Relaxed structures from a DFT study of a Ga vacancy near the interface of pseudomorphic Al0.5Ga0.5N on GaN(0001)

They can include metastable forms and reference structures, such as a clean host or a free molecule. Learned potentials proposed many of the starting structures, and made any amorphous part.

A periodic cell (Al40Ga119N160, charge +2, net moment 1 μB), relaxed in r2SCAN:
319
Lattice="12.7344 0 0 0 11.0283 0 0 0 25.6158" pbc="T T T"
N 3.16 1.835 0.723
N 6.357 1.846 0.741
N 9.525 1.834 0.681
N 12.703 1.838 0.716
N 1.556 4.599 0.672
N 4.758 4.594 0.733
N 7.923 4.587 0.697
N 11.114 4.593 0.721
N 3.175 7.341 0.74
N 6.335 7.336 0.703
N 9.527 7.347 0.729
N 12.707 7.346 0.676
N 1.573 10.09 0.723
N 4.757 10.093 0.688
N 7.936 10.102 0.734
N 11.117 10.103 0.678
Ga 1.537 0.895 1.28
Ga 4.781 0.894 1.28
Ga 7.951 0.913 1.34
Ga 11.106 0.909 1.319
Ga 3.146 3.715 1.288
Ga 9.52 3.671 1.329
Ga 12.706 3.682 1.333
Ga 1.559 6.435 1.331
Ga 7.934 6.425 1.339
Ga 11.123 6.431 1.34
Ga 3.169 9.177 1.341
Ga 6.348 9.169 1.338
Ga 9.535 9.185 1.341
Ga 12.698 9.175 1.323
Ga 6.341 3.684 1.37
Ga 4.758 6.418 1.378
N 1.548 0.9 3.297
N 4.762 0.907 3.31
N 7.934 0.907 3.306
N 11.111 0.912 3.287
N 3.125 3.686 3.298
N 9.507 3.672 3.294
N 12.696 3.67 3.28
N 1.565 6.438 3.281
N 7.926 6.427 3.306
N 11.117 6.431 3.299
N 3.167 9.182 3.309
N 6.334 9.167 3.313
N 9.529 9.185 3.303
N 12.707 9.189 3.29
N 6.304 3.68 3.359
N 4.739 6.373 3.372
Ga 3.147 1.839 3.517
Ga 6.364 1.838 3.923
Ga 9.527 1.839 3.916
Ga 12.687 1.851 3.896
Ga 7.928 4.596 3.939
Ga 11.108 4.593 3.925
Ga 3.148 7.334 3.938
Ga 6.335 7.322 3.95
Ga 9.527 7.345 3.928
Ga 12.709 7.346 3.925
Ga 1.565 10.082 3.905
Ga 4.752 10.088 3.926
Ga 7.937 10.092 3.925
Ga 11.117 10.106 3.923
Ga 4.686 4.535 4.022
Ga 1.522 4.611 3.983
N 1.468 4.669 5.848
N 6.389 1.843 5.887
N 9.53 1.85 5.879
N 12.702 1.857 5.859
N 7.917 4.597 5.899
N 11.09 4.594 5.88
N 6.308 7.3 5.913
N 9.523 7.35 5.888
N 3.164 7.366 5.897
N 12.703 7.385 5.878
N 1.591 10.122 5.875
N 4.748 10.132 5.893
N 7.934 10.092 5.891
N 11.121 10.126 5.887
N 4.617 4.44 6.158
Ga 7.997 0.893 6.534
Ga 11.09 0.928 6.523
Ga 0.007 3.725 6.494
Ga 9.533 3.688 6.53
Ga 1.563 6.415 6.492
Ga 7.944 6.431 6.541
Ga 11.129 6.43 6.51
Ga 6.367 9.143 6.536
Ga 3.168 9.185 6.547
Ga 9.54 9.179 6.526
Ga 12.686 9.172 6.526
Ga 1.294 0.791 6.615
Ga 5.021 0.819 6.635
Ga 6.401 3.651 6.593
Ga 4.696 6.42 6.598
N 3.712 3.497 6.802
N 3.404 3.702 8.205
N 1.622 0.949 8.459
N 4.819 0.916 8.496
N 7.982 0.922 8.483
N 11.165 0.932 8.471
N 0.034 3.683 8.455
N 6.436 3.676 8.52
N 9.583 3.683 8.481
N 7.976 6.444 8.49
N 11.16 6.446 8.469
N 1.615 6.465 8.454
N 4.797 6.47 8.524
N 0.019 9.214 8.473
N 3.197 9.207 8.488
N 6.381 9.203 8.481
N 9.565 9.2 8.48
Ga 1.634 4.623 8.986
Ga 3.234 1.871 9.052
Ga 9.575 1.853 9.13
Ga 12.732 1.876 9.132
Ga 4.88 4.645 9.134
Ga 8.019 4.615 9.146
Ga 11.174 4.612 9.112
Ga 0.015 7.362 9.111
Ga 3.188 7.365 9.14
Ga 6.402 7.373 9.143
Ga 9.572 7.361 9.124
Ga 1.61 10.104 9.142
Ga 7.98 10.113 9.133
Ga 11.154 10.121 9.124
Ga 6.424 1.854 9.169
Ga 4.792 10.088 9.153
N 3.21 1.868 10.997
N 1.65 4.592 10.967
N 0.019 1.845 11.063
N 6.389 1.844 11.094
N 9.574 1.848 11.072
N 4.801 4.603 11.063
N 7.992 4.608 11.085
N 11.171 4.604 11.063
N 0.025 7.362 11.058
N 3.2 7.366 11.08
N 6.392 7.367 11.083
N 9.57 7.361 11.075
N 1.609 10.125 11.073
N 4.793 10.121 11.081
N 7.974 10.117 11.079
N 11.163 10.12 11.068
Ga 1.619 0.941 11.694
Ga 4.787 0.933 11.716
Ga 7.988 0.923 11.726
Ga 11.161 0.925 11.725
Ga 0.043 3.696 11.676
Ga 3.207 3.689 11.704
Ga 6.4 3.689 11.723
Ga 9.583 3.684 11.728
Ga 1.611 6.427 11.692
Ga 4.796 6.45 11.715
Ga 7.983 6.445 11.735
Ga 11.165 6.443 11.706
Ga 0.014 9.196 11.721
Ga 3.199 9.2 11.724
Ga 6.387 9.2 11.738
Ga 9.572 9.198 11.715
N 1.645 0.95 13.637
N 0.058 3.706 13.627
N 4.753 0.913 13.67
N 8.007 0.945 13.665
N 11.13 0.91 13.679
N 3.168 3.665 13.659
N 6.415 3.703 13.661
N 9.54 3.665 13.683
N 1.575 6.413 13.656
N 7.943 6.424 13.688
N 4.821 6.458 13.656
N 11.19 6.459 13.651
N 3.227 9.216 13.661
N 6.349 9.182 13.689
N 9.597 9.217 13.659
N 12.72 9.18 13.676
Al 3.197 1.849 14.268
Ga 6.381 1.846 14.284
Al 9.568 1.846 14.274
Ga 0.021 1.852 14.27
Al 1.609 4.601 14.262
Ga 4.791 4.603 14.282
Al 7.978 4.603 14.274
Ga 11.167 4.604 14.274
Al 0.017 7.356 14.26
Ga 3.195 7.356 14.277
Al 6.381 7.36 14.275
Ga 9.569 7.361 14.285
Ga 1.606 10.122 14.279
Al 4.787 10.119 14.272
Ga 7.976 10.116 14.29
Al 11.158 10.116 14.27
N 3.158 1.826 16.157
N 9.527 1.823 16.163
N 0.04 1.863 16.225
N 6.403 1.86 16.235
N 1.569 4.58 16.152
N 4.811 4.617 16.233
N 7.934 4.58 16.163
N 11.185 4.616 16.229
N 6.34 7.338 16.164
N 12.712 7.337 16.153
N 3.219 7.374 16.231
N 9.59 7.374 16.236
N 1.629 10.135 16.231
N 4.749 10.098 16.161
N 7.996 10.131 16.241
N 11.118 10.095 16.16
Al 1.603 0.929 16.804
Ga 4.773 0.92 16.813
Al 7.97 0.927 16.807
Ga 11.144 0.92 16.808
Al 0.014 3.684 16.802
Ga 3.182 3.676 16.811
Al 6.379 3.683 16.806
Ga 9.553 3.677 16.808
Ga 1.591 6.432 16.808
Al 4.785 6.441 16.805
Ga 7.958 6.434 16.811
Al 11.157 6.44 16.801
Ga 0 9.19 16.806
Al 3.194 9.199 16.803
Ga 6.364 9.191 16.812
Al 9.563 9.197 16.806
N 1.628 0.943 18.697
N 7.993 0.942 18.699
N 0.036 3.699 18.695
N 6.401 3.698 18.699
N 4.81 6.455 18.697
N 11.178 6.456 18.694
N 3.219 9.213 18.697
N 9.585 9.213 18.698
N 4.742 0.904 18.77
N 11.112 0.904 18.766
N 3.152 3.659 18.768
N 9.519 3.661 18.766
N 1.56 6.416 18.765
N 7.927 6.417 18.767
N 6.334 9.175 18.77
N 12.704 9.174 18.765
Ga 0.008 1.845 19.336
Al 3.178 1.838 19.339
Ga 6.373 1.845 19.339
Al 9.546 1.839 19.334
Al 1.587 4.595 19.337
Ga 4.782 4.602 19.338
Al 7.954 4.595 19.335
Ga 11.15 4.602 19.334
Ga 3.191 7.359 19.335
Al 6.362 7.351 19.336
Ga 9.558 7.358 19.335
Al 12.729 7.351 19.333
Ga 1.599 10.116 19.336
Al 4.77 10.109 19.339
Ga 7.966 10.116 19.337
Al 11.138 10.109 19.333
N 3.142 1.817 21.236
N 9.506 1.818 21.229
N 1.55 4.575 21.232
N 7.915 4.575 21.23
N 6.324 7.331 21.231
N 12.691 7.331 21.227
N 4.733 10.09 21.236
N 11.099 10.088 21.227
N 0.025 1.855 21.302
N 6.389 1.856 21.305
N 4.798 4.613 21.304
N 11.165 4.613 21.297
N 3.208 7.37 21.299
N 9.573 7.369 21.299
N 1.617 10.128 21.302
N 7.982 10.127 21.302
Al 1.589 0.921 21.868
Ga 4.759 0.914 21.869
Al 7.955 0.92 21.865
Ga 11.123 0.913 21.858
Ga 3.167 3.671 21.866
Al 6.364 3.679 21.865
Ga 9.532 3.672 21.862
Al 12.728 3.68 21.86
Ga 1.576 6.431 21.86
Al 4.772 6.436 21.865
Ga 7.941 6.427 21.866
Al 11.137 6.436 21.861
Al 3.18 9.19 21.865
Ga 6.352 9.182 21.865
Al 9.546 9.191 21.863
Ga 12.716 9.184 21.858
N 1.615 0.937 23.774
N 4.727 0.897 23.846
N 7.978 0.936 23.767
N 11.09 0.897 23.823
N 0.017 3.697 23.759
N 3.135 3.653 23.84
N 6.388 3.695 23.767
N 9.497 3.655 23.828
N 1.545 6.415 23.826
N 7.907 6.41 23.834
N 4.798 6.45 23.766
N 11.162 6.453 23.76
N 3.207 9.204 23.767
N 6.319 9.162 23.833
N 9.57 9.208 23.763
N 12.684 9.168 23.823
Al 3.166 1.836 24.399
Ga 6.364 1.845 24.384
Al 9.531 1.835 24.391
Ga 12.715 1.842 24.368
Al 1.567 4.597 24.383
Ga 4.77 4.599 24.382
Al 7.938 4.591 24.402
Ga 11.126 4.598 24.38
Ga 3.177 7.347 24.39
Al 6.347 7.343 24.405
Al 12.713 7.348 24.389
Ga 9.539 7.352 24.385
Ga 1.58 10.099 24.372
Al 4.761 10.097 24.391
Ga 7.949 10.106 24.386
Al 11.122 10.104 24.389

A periodic cell (Al40Ga119N160, charge +2, net moment 1 μB), relaxed in r2SCAN:
319
Lattice="12.7344 0 0 0 11.0283 0 0 0 25.6158" pbc="T T T"
N -0.001 1.838 0.718
N 3.183 1.837 0.68
N 6.372 1.838 0.718
N 9.549 1.837 0.678
N 1.589 4.596 0.679
N 4.777 4.597 0.726
N 7.959 4.595 0.677
N 11.142 4.598 0.721
N 3.185 7.357 0.718
N 6.368 7.352 0.677
N 9.552 7.353 0.724
N 12.73 7.353 0.676
N 1.593 10.109 0.721
N 4.775 10.106 0.676
N 7.961 10.11 0.723
N 11.14 10.109 0.678
Ga 1.594 0.92 1.33
Ga 4.778 0.913 1.318
Ga 7.969 0.921 1.34
Ga 11.138 0.915 1.328
Ga 0.002 3.677 1.33
Ga 3.179 3.674 1.311
Ga 6.38 3.676 1.331
Ga 9.548 3.673 1.328
Ga 1.588 6.438 1.318
Ga 4.783 6.442 1.331
Ga 7.957 6.43 1.329
Ga 11.15 6.437 1.34
Ga 3.192 9.196 1.34
Ga 6.366 9.187 1.328
Ga 9.559 9.193 1.341
Ga 12.73 9.188 1.327
N 1.585 0.922 3.287
N 4.779 0.918 3.28
N 7.96 0.92 3.299
N 11.138 0.919 3.291
N 3.178 3.677 3.299
N 6.37 3.674 3.289
N 9.546 3.676 3.291
N 12.729 3.675 3.287
N 1.589 6.442 3.28
N 4.772 6.442 3.29
N 7.953 6.432 3.293
N 11.143 6.435 3.299
N 3.184 9.198 3.3
N 6.364 9.19 3.291
N 9.551 9.191 3.299
N 12.73 9.193 3.291
Ga 3.182 1.837 3.887
Ga 6.366 1.836 3.923
Ga 9.548 1.839 3.93
Ga 12.727 1.838 3.922
Ga 1.586 4.601 3.887
Ga 4.77 4.596 3.886
Ga 7.956 4.595 3.928
Ga 11.137 4.595 3.924
Ga 3.178 7.358 3.923
Ga 6.364 7.354 3.928
Ga 9.546 7.351 3.928
Ga 12.731 7.356 3.927
Ga 1.585 10.112 3.924
Ga 4.776 10.112 3.928
Ga 7.956 10.108 3.927
Ga 11.138 10.11 3.93
N 3.185 1.606 5.811
N 1.387 4.719 5.811
N 4.964 4.708 5.815
N 6.375 1.834 5.885
N 9.549 1.839 5.887
N 12.723 1.836 5.885
N 7.961 4.596 5.887
N 11.132 4.598 5.884
N 3.18 7.367 5.886
N 6.368 7.357 5.887
N 9.547 7.351 5.886
N 12.726 7.363 5.886
N 1.584 10.108 5.885
N 4.781 10.105 5.887
N 7.96 10.109 5.885
N 11.136 10.111 5.887
Ga 7.969 0.912 6.531
Ga 11.131 0.914 6.531
Ga 9.55 3.671 6.532
Ga 7.96 6.434 6.53
Ga 11.138 6.435 6.529
Ga 3.182 9.207 6.531
Ga 6.378 9.194 6.532
Ga 9.549 9.187 6.529
Ga 12.722 9.198 6.532
Ga 1.545 0.91 6.552
Ga 4.821 0.906 6.551
Ga 6.398 3.645 6.553
Ga 12.699 3.648 6.551
Ga 1.597 6.486 6.55
Ga 4.763 6.481 6.553
N 1.58 0.917 8.489
N 4.783 0.916 8.487
N 7.957 0.921 8.484
N 11.14 0.922 8.481
N 6.373 3.673 8.49
N 9.548 3.676 8.48
N 12.723 3.674 8.489
N 1.588 6.448 8.486
N 4.773 6.446 8.49
N 7.957 6.434 8.48
N 11.139 6.434 8.482
N 3.18 9.194 8.484
N 6.369 9.193 8.481
N 9.548 9.192 8.482
N 12.728 9.195 8.48
N 3.183 3.68 8.726
Ga 3.183 1.791 9.13
Ga 6.37 1.835 9.142
Ga 9.549 1.839 9.128
Ga 12.724 1.836 9.141
Ga 1.547 4.624 9.128
Ga 4.816 4.622 9.136
Ga 7.968 4.6 9.13
Ga 11.129 4.6 9.132
Ga 3.179 7.36 9.142
Ga 6.376 7.361 9.13
Ga 9.546 7.355 9.127
Ga 12.722 7.362 9.129
Ga 1.583 10.102 9.133
Ga 4.779 10.102 9.131
Ga 7.959 10.111 9.13
Ga 11.137 10.113 9.127
N 3.184 1.834 11.08
N 6.364 1.838 11.086
N 9.551 1.842 11.074
N 12.728 1.838 11.085
N 1.585 4.603 11.079
N 4.779 4.601 11.088
N 7.961 4.599 11.075
N 11.137 4.596 11.079
N 3.179 7.355 11.085
N 6.369 7.357 11.075
N 9.546 7.353 11.077
N 12.733 7.357 11.074
N 1.586 10.109 11.08
N 4.777 10.111 11.075
N 7.955 10.11 11.079
N 11.142 10.113 11.074
Ga 1.586 0.918 11.722
Ga 4.777 0.916 11.733
Ga 7.962 0.92 11.72
Ga 11.136 0.918 11.73
Ga 3.18 3.678 11.723
Ga 6.374 3.677 11.723
Ga 9.547 3.676 11.729
Ga 12.728 3.677 11.721
Ga 1.586 6.441 11.732
Ga 4.777 6.443 11.723
Ga 7.957 6.435 11.728
Ga 11.141 6.437 11.717
Ga 3.183 9.196 11.721
Ga 6.366 9.192 11.73
Ga 9.55 9.192 11.716
Ga 12.728 9.192 11.729
N 1.621 0.939 13.664
N 4.743 0.903 13.688
N 7.99 0.939 13.664
N 11.11 0.903 13.687
N 0.029 3.696 13.664
N 3.151 3.66 13.681
N 6.398 3.696 13.665
N 9.518 3.66 13.687
N 1.559 6.418 13.687
N 7.926 6.417 13.686
N 4.806 6.454 13.665
N 11.172 6.454 13.662
N 3.213 9.211 13.664
N 6.335 9.174 13.687
N 9.581 9.21 13.662
N 12.701 9.174 13.686
Al 3.182 1.84 14.273
Ga 6.368 1.84 14.288
Al 9.55 1.84 14.275
Ga 12.733 1.84 14.288
Al 1.591 4.597 14.273
Ga 4.775 4.597 14.287
Al 7.959 4.598 14.275
Ga 11.141 4.598 14.287
Ga 3.183 7.355 14.288
Al 6.367 7.354 14.275
Ga 9.551 7.355 14.286
Al 12.732 7.354 14.274
Ga 1.591 10.111 14.288
Al 4.775 10.11 14.276
Ga 7.96 10.111 14.287
Al 11.141 10.111 14.274
N 3.15 1.821 16.164
N 9.517 1.82 16.166
N 0.029 1.856 16.24
N 6.396 1.856 16.241
N 1.558 4.577 16.164
N 4.804 4.613 16.239
N 7.925 4.577 16.166
N 11.171 4.613 16.24
N 6.333 7.334 16.166
N 12.7 7.334 16.165
N 3.212 7.37 16.241
N 9.579 7.37 16.24
N 1.62 10.127 16.241
N 4.742 10.091 16.166
N 7.988 10.127 16.24
N 11.109 10.091 16.165
Al 1.596 0.923 16.806
Ga 4.766 0.915 16.811
Al 7.963 0.922 16.806
Ga 11.134 0.915 16.811
Al 0.004 3.68 16.806
Ga 3.175 3.672 16.811
Al 6.371 3.68 16.806
Ga 9.542 3.672 16.811
Ga 1.583 6.429 16.811
Al 4.779 6.437 16.806
Ga 7.95 6.429 16.811
Al 11.146 6.437 16.806
Al 3.187 9.194 16.807
Ga 6.359 9.186 16.811
Al 9.555 9.194 16.806
Ga 12.725 9.186 16.811
N 1.626 0.94 18.699
N 7.993 0.94 18.699
N 0.035 3.697 18.699
N 6.401 3.697 18.7
N 4.81 6.453 18.699
N 11.177 6.454 18.699
N 3.218 9.211 18.7
N 9.585 9.211 18.699
N 4.743 0.901 18.769
N 11.11 0.901 18.769
N 3.151 3.658 18.769
N 9.518 3.658 18.769
N 1.559 6.415 18.769
N 7.927 6.415 18.769
N 6.335 9.172 18.769
N 12.702 9.172 18.769
Ga 0.007 1.843 19.334
Al 3.179 1.836 19.334
Ga 6.374 1.842 19.334
Al 9.546 1.836 19.333
Al 1.587 4.593 19.334
Ga 4.782 4.599 19.335
Al 7.954 4.593 19.334
Ga 11.15 4.599 19.334
Al 6.363 7.35 19.334
Al 12.73 7.35 19.334
Ga 3.191 7.356 19.334
Ga 9.558 7.357 19.334
Ga 1.599 10.114 19.334
Al 4.771 10.107 19.334
Ga 7.966 10.113 19.334
Al 11.138 10.107 19.334
N 3.148 1.818 21.229
N 9.516 1.817 21.228
N 1.557 4.574 21.229
N 7.924 4.574 21.229
N 6.332 7.331 21.229
N 12.699 7.331 21.228
N 4.741 10.088 21.228
N 11.107 10.088 21.228
N 0.031 1.856 21.299
N 6.399 1.855 21.299
N 4.806 4.612 21.299
N 11.174 4.613 21.299
N 3.215 7.369 21.299
N 9.582 7.37 21.298
N 1.623 10.127 21.298
N 7.991 10.126 21.298
Al 1.596 0.921 21.86
Ga 4.767 0.913 21.858
Al 7.964 0.92 21.859
Ga 11.134 0.913 21.857
Al 0.004 3.678 21.86
Ga 3.175 3.671 21.858
Al 6.372 3.678 21.86
Ga 9.543 3.67 21.857
Ga 1.583 6.428 21.858
Al 4.78 6.435 21.86
Ga 7.951 6.428 21.857
Al 11.147 6.435 21.859
Al 3.188 9.192 21.858
Ga 6.36 9.185 21.857
Al 9.555 9.192 21.86
Ga 12.726 9.185 21.857
N 1.627 0.939 23.761
N 4.741 0.898 23.824
N 7.995 0.938 23.759
N 11.107 0.898 23.822
N 0.035 3.697 23.761
N 3.149 3.656 23.826
N 6.402 3.697 23.761
N 9.516 3.655 23.823
N 1.557 6.414 23.824
N 7.925 6.413 23.823
N 4.811 6.453 23.761
N 11.177 6.454 23.76
N 3.219 9.211 23.759
N 6.333 9.17 23.823
N 9.586 9.21 23.761
N 12.699 9.171 23.823
Ga 0.002 1.839 24.374
Al 3.181 1.835 24.386
Ga 6.373 1.838 24.374
Al 9.548 1.836 24.387
Al 1.588 4.594 24.386
Ga 4.779 4.597 24.376
Al 7.957 4.594 24.386
Ga 11.144 4.598 24.376
Ga 3.187 7.356 24.374
Al 6.366 7.351 24.387
Ga 9.554 7.354 24.379
Al 12.73 7.351 24.386
Ga 1.595 10.11 24.376
Al 4.773 10.106 24.386
Ga 7.963 10.11 24.378
Al 11.139 10.107 24.388

A periodic cell (Al40Ga119N160, net moment 3 μB), relaxed in r2SCAN:
319
Lattice="12.7344 0 0 0 11.0283 0 0 0 25.6158" pbc="T T T"
N -0.001 1.839 0.723
N 3.181 1.837 0.679
N 6.37 1.839 0.723
N 9.548 1.838 0.682
N 1.588 4.596 0.679
N 4.777 4.598 0.725
N 7.957 4.595 0.681
N 11.143 4.597 0.727
N 3.184 7.357 0.724
N 6.366 7.352 0.681
N 9.552 7.353 0.729
N 12.731 7.352 0.681
N 1.592 10.11 0.726
N 4.773 10.108 0.68
N 7.96 10.11 0.728
N 11.14 10.108 0.683
Ga 1.594 0.923 1.345
Ga 4.771 0.917 1.333
Ga 11.136 0.916 1.338
Ga 0.003 3.679 1.346
Ga 3.177 3.674 1.326
Ga 6.373 3.679 1.345
Ga 9.545 3.674 1.339
Ga 1.586 6.433 1.334
Ga 4.779 6.439 1.346
Ga 7.952 6.43 1.34
Ga 6.361 9.188 1.339
Ga 12.728 9.188 1.339
Ga 7.964 0.922 1.35
Ga 11.148 6.436 1.352
Ga 3.188 9.196 1.351
Ga 9.555 9.193 1.351
N 1.589 0.924 3.297
N 4.775 0.922 3.29
N 7.96 0.919 3.305
N 11.139 0.917 3.298
N 0.001 3.675 3.297
N 3.18 3.676 3.291
N 6.368 3.674 3.297
N 9.548 3.675 3.299
N 1.592 6.435 3.29
N 4.772 6.438 3.297
N 7.954 6.431 3.3
N 11.145 6.433 3.308
N 3.184 9.197 3.307
N 6.363 9.19 3.299
N 9.551 9.189 3.306
N 12.732 9.19 3.299
Ga 6.366 1.838 3.931
Ga 9.551 1.838 3.937
Ga 12.732 1.838 3.931
Ga 3.183 1.851 3.925
Ga 1.601 4.592 3.927
Ga 4.764 4.591 3.92
Ga 7.955 4.593 3.938
Ga 11.144 4.592 3.935
Ga 9.549 7.349 3.935
Ga 0.004 7.351 3.939
Ga 3.181 7.356 3.932
Ga 6.363 7.352 3.938
Ga 1.589 10.115 3.935
Ga 4.775 10.117 3.938
Ga 7.957 10.107 3.933
Ga 11.142 10.108 3.937
N 3.183 1.659 5.837
N 1.436 4.687 5.838
N 4.932 4.688 5.834
N 6.377 1.833 5.891
N 9.55 1.836 5.894
N 12.722 1.833 5.892
N 7.963 4.591 5.896
N 11.136 4.591 5.894
N 9.549 7.348 5.894
N 3.182 7.368 5.892
N 6.367 7.359 5.896
N 12.731 7.358 5.896
N 1.582 10.109 5.895
N 4.782 10.111 5.896
N 7.961 10.107 5.892
N 11.137 10.107 5.894
Ga 1.566 0.925 6.545
Ga 4.799 0.927 6.546
Ga 7.964 0.914 6.53
Ga 11.136 0.915 6.53
Ga 6.374 3.653 6.545
Ga 9.551 3.671 6.531
Ga 12.727 3.655 6.544
Ga 7.955 6.429 6.527
Ga 11.143 6.429 6.527
Ga 1.606 6.453 6.544
Ga 4.758 6.455 6.545
Ga 3.182 9.205 6.529
Ga 6.372 9.193 6.531
Ga 9.549 9.185 6.528
Ga 12.728 9.193 6.531
N 1.581 0.914 8.492
N 4.783 0.914 8.491
N 7.958 0.918 8.489
N 11.14 0.919 8.487
N 6.374 3.672 8.492
N 9.549 3.674 8.486
N 12.723 3.672 8.492
N 1.589 6.445 8.49
N 4.775 6.445 8.492
N 7.958 6.432 8.484
N 11.14 6.432 8.486
N 3.182 9.193 8.489
N 6.369 9.191 8.486
N 9.549 9.189 8.487
N 12.729 9.191 8.486
N 3.182 3.677 8.65
Ga 3.183 1.824 9.1
Ga 6.367 1.836 9.131
Ga 9.55 1.838 9.122
Ga 12.729 1.837 9.13
Ga 1.578 4.604 9.099
Ga 4.786 4.603 9.101
Ga 7.963 4.596 9.121
Ga 11.136 4.595 9.124
Ga 3.181 7.355 9.129
Ga 6.371 7.356 9.121
Ga 9.548 7.351 9.121
Ga 12.729 7.356 9.121
Ga 1.587 10.105 9.124
Ga 4.777 10.106 9.122
Ga 7.958 10.109 9.124
Ga 11.14 10.11 9.121
N 3.184 1.831 11.073
N 6.365 1.836 11.085
N 9.551 1.839 11.077
N 12.729 1.836 11.085
N 1.585 4.601 11.073
N 4.779 4.599 11.078
N 7.962 4.597 11.076
N 11.137 4.594 11.081
N 3.18 7.353 11.084
N 6.37 7.355 11.076
N 9.547 7.351 11.08
N 12.733 7.355 11.076
N 1.587 10.106 11.082
N 4.777 10.109 11.076
N 7.956 10.108 11.082
N 11.142 10.111 11.076
Ga 1.591 0.919 11.708
Ga 4.772 0.917 11.719
Ga 7.96 0.919 11.711
Ga 11.138 0.917 11.721
Ga 3.18 3.676 11.699
Ga 6.368 3.678 11.708
Ga 9.547 3.675 11.72
Ga 12.733 3.678 11.708
Ga 1.587 6.433 11.718
Ga 4.777 6.435 11.707
Ga 7.956 6.432 11.719
Ga 11.142 6.434 11.709
Ga 3.183 9.192 11.71
Ga 6.365 9.189 11.72
Ga 9.551 9.191 11.709
Ga 12.729 9.189 11.72
N 1.622 0.938 13.661
N 4.744 0.901 13.685
N 7.99 0.937 13.663
N 11.11 0.901 13.687
N 0.029 3.695 13.661
N 3.151 3.659 13.675
N 6.398 3.695 13.661
N 9.518 3.658 13.686
N 1.559 6.416 13.684
N 7.927 6.416 13.685
N 4.806 6.453 13.661
N 11.173 6.452 13.661
N 3.214 9.21 13.663
N 6.335 9.173 13.686
N 9.581 9.209 13.662
N 12.701 9.173 13.686
Ga 0 1.839 14.278
Al 3.183 1.841 14.262
Ga 6.367 1.839 14.278
Al 9.55 1.839 14.268
Al 1.592 4.595 14.262
Ga 4.773 4.595 14.274
Al 7.958 4.596 14.267
Ga 11.143 4.596 14.279
Al -0.001 7.353 14.266
Ga 3.184 7.353 14.278
Al 6.366 7.353 14.267
Ga 9.551 7.353 14.279
Ga 1.592 10.111 14.279
Al 4.775 10.11 14.267
Ga 7.959 10.11 14.279
Al 11.141 10.11 14.267
N 3.15 1.82 16.159
N 9.517 1.819 16.162
N 0.029 1.856 16.236
N 6.396 1.856 16.236
N 1.558 4.576 16.158
N 4.803 4.613 16.234
N 7.925 4.577 16.162
N 11.171 4.613 16.237
N 6.333 7.333 16.161
N 12.7 7.333 16.161
N 3.212 7.37 16.236
N 9.579 7.37 16.237
N 1.62 10.127 16.237
N 4.741 10.091 16.162
N 7.988 10.127 16.237
N 11.108 10.091 16.162
Al 1.596 0.923 16.8
Ga 4.766 0.915 16.805
Al 7.962 0.922 16.802
Ga 11.134 0.915 16.806
Al 0.004 3.68 16.8
Ga 3.175 3.672 16.804
Al 6.37 3.68 16.8
Ga 9.542 3.672 16.806
Ga 1.583 6.428 16.805
Al 4.779 6.436 16.8
Ga 7.95 6.429 16.806
Al 11.146 6.436 16.802
Al 3.187 9.193 16.801
Ga 6.358 9.186 16.806
Al 9.554 9.193 16.802
Ga 12.725 9.186 16.806
N 1.626 0.94 18.694
N 7.993 0.94 18.695
N 0.034 3.697 18.694
N 6.401 3.697 18.694
N 4.809 6.454 18.694
N 11.176 6.454 18.695
N 3.217 9.211 18.695
N 9.585 9.211 18.695
N 4.742 0.901 18.764
N 11.11 0.901 18.765
N 3.15 3.658 18.764
N 9.518 3.658 18.765
N 1.559 6.415 18.764
N 7.926 6.415 18.765
N 6.334 9.172 18.765
N 12.701 9.172 18.765
Ga 0.007 1.843 19.334
Al 3.178 1.836 19.333
Ga 6.374 1.843 19.334
Al 9.545 1.836 19.334
Al 1.586 4.593 19.333
Ga 4.782 4.6 19.334
Al 7.953 4.593 19.334
Ga 11.149 4.6 19.335
Ga 3.19 7.357 19.334
Al 6.362 7.35 19.334
Ga 9.557 7.357 19.335
Al 12.729 7.35 19.334
Ga 1.598 10.114 19.334
Al 4.77 10.107 19.333
Ga 7.966 10.114 19.335
Al 11.137 10.107 19.334
N 3.147 1.818 21.225
N 9.514 1.818 21.226
N 1.555 4.575 21.225
N 7.923 4.575 21.226
N 6.331 7.332 21.226
N 12.698 7.332 21.226
N 4.739 10.089 21.225
N 11.106 10.089 21.226
N 0.03 1.857 21.296
N 6.398 1.857 21.296
N 4.806 4.614 21.296
N 11.173 4.614 21.296
N 3.214 7.371 21.295
N 9.581 7.371 21.296
N 1.622 10.128 21.295
N 7.99 10.128 21.296
Al 1.595 0.922 21.865
Ga 4.766 0.914 21.864
Al 7.963 0.922 21.866
Ga 11.132 0.914 21.865
Al 0.003 3.68 21.865
Ga 3.174 3.672 21.864
Al 6.371 3.68 21.866
Ga 9.541 3.671 21.865
Ga 1.582 6.429 21.864
Al 4.779 6.437 21.866
Ga 7.949 6.429 21.865
Al 11.146 6.437 21.866
Al 3.187 9.194 21.865
Ga 6.357 9.186 21.865
Al 9.554 9.193 21.867
Ga 12.724 9.186 21.865
N 1.627 0.94 23.759
N 4.74 0.9 23.822
N 7.995 0.94 23.76
N 11.107 0.899 23.823
N 0.035 3.698 23.76
N 3.148 3.657 23.823
N 6.403 3.698 23.76
N 9.515 3.657 23.823
N 1.556 6.415 23.823
N 7.924 6.414 23.824
N 4.811 6.456 23.76
N 11.177 6.455 23.761
N 3.219 9.213 23.759
N 6.332 9.171 23.823
N 9.586 9.211 23.762
N 12.699 9.171 23.823
Ga 0.003 1.841 24.389
Al 3.18 1.837 24.396
Ga 6.372 1.841 24.389
Al 9.547 1.837 24.399
Al 1.587 4.595 24.396
Ga 4.78 4.599 24.388
Al 7.956 4.594 24.399
Ga 11.146 4.599 24.391
Ga 3.188 7.357 24.389
Al 6.364 7.352 24.399
Ga 9.555 7.355 24.393
Al 12.73 7.352 24.399
Ga 1.596 10.112 24.39
Al 4.772 10.108 24.398
Ga 7.963 10.113 24.392
Al 11.139 10.108 24.4
